Simulation summary

Y2Co3IrP4 in P-4m2 was studied in r2SCAN, where its 4d-projected electron count per Y site in the occupied bands equals 2.3, its occupied Y 4d band center relative to the Fermi level equals -3.52 eV, its 3d-projected electron count per Co site in the occupied bands equals 8.0, its occupied Co 3d band center relative to the Fermi level equals -2.20 eV, its 5d-projected electron count per Ir site in the occupied bands equals 7.9 and its occupied Ir 5d band center relative to the Fermi level equals -3.81 eV.
FeNi15Sb4 in P4/mmm, #123 was studied in r2SCAN, where its magnetic moment per atom equals 0.32 μB/atom.
Within r2SCAN, Hf5Ru4Au in P4/mmm, #123 is found to have an average Bader volume of Hf of 13.2 Å³, an average Bader volume of Ru of 21.1 Å³ and an average Bader volume of Au of 23.8 Å³.
Within r²SCAN+rVV10, C14H8I2N4 in P2_1/c, #14 is found to have a V/N of 13.4 Å3/atom.
Ti3Ru2Ir in P4/mmm was studied in r2SCAN, where its compression modulus equals 234 GPa.
Within r²SCAN+rVV10, Ag(NO3)2 in P21/c is found to have an elastic stiffness constant C46 of -2.8 GPa.
Within r²SCAN+rVV10, Ta3SBr7 in Cm, #8 is found to have an average QTAIM charge of Ta of 1.59 e, an average QTAIM charge of S of -0.92 e and an average QTAIM charge of Br of -0.55 e.
HgCr5Se8 in C2/m, #12 was studied in r2SCAN, where its Cr spin moment magnitude (with SOC) equals 2.90 Bohr magnetons, its Se spin moment magnitude (with SOC) equals 0.18 Bohr magnetons and its total spin moment (SOC included) equals 14.05 μB per formula unit.
Sr2PdAlO6 in I4/m, #87 was studied in r2SCAN, where its Sr 4d contribution to N(E_F) in states per eV per Sr atom equals 0.065, its Pd 4d contribution to N(E_F) in states per eV per Pd atom equals 0.79, its Al 3p contribution to N(E_F) in states per eV per Al atom equals 0.008 and its O 2p contribution to N(E_F) in states per eV per O atom equals 0.64.
Within r²SCAN shifted to the HSE06 gap, Sc2Se2S in C2/m is found to have a calculated offset of the absorption onset above the band gap of 0.96 eV, an E_onset (direct absorption, α = 10/μm) of 2.70 eV, an α_dir(589 nm) of 0.00 per μm and a maximum theoretical PV efficiency for a 0.5-micrometer-thick absorber (direct absorption only) of 7.0 %.
TiSnSe4 in C2/m, #12 was studied in r²SCAN+rVV10, where its elastic stiffness constant C11 equals 33.6 GPa, its elastic stiffness constant C12 equals 28.9 GPa, its elastic stiffness constant C13 equals 26.2 GPa, its elastic stiffness constant C22 equals 97.7 GPa, its elastic stiffness constant C23 equals 24.8 GPa and its elastic stiffness constant C33 equals 81.1 GPa.
Sr2ZnRuO6 in P2_1/c, #14 was studied in r2SCAN, where its heat of formation equals -2.07 eV atom⁻¹.
C2H6N2O in P21/c was studied in r²SCAN+rVV10, where its m_h* (∥ b) equals 1.9 m_0, its hole mass 2° off [101] equals 11 m_0 and its hole mass 22° off the bc-plane normal equals 15 m_0.
Within r2SCAN, GdNi3 in R-3m, #166 (remark: metallic, and in good metals electrons carry most of the heat) is found to have a K/G of 2.37, a speed of sound (longitudinal) of 4.73 km s⁻¹, a v_t of 2.46 km s⁻¹, a Debye sound velocity v_D of 2.75 km s⁻¹, a characteristic Debye temperature Θ of 338 K and a κ_min of 0.91 W/m·K.
Ta5Ru6Al in Immm, #71 was studied in r2SCAN, where its interband imaginary permittivity ε″ at 3 eV equals 25 and its interband imaginary permittivity ε″ at 5 eV equals 16.
AgIn5Se4S4 in P-42m, #111 was studied in r²SCAN with spin–orbit coupling, where its spin-orbit-induced spin splitting in the valence band equals 0.00 meV and its conduction-band spin splitting equals 0.00 meV.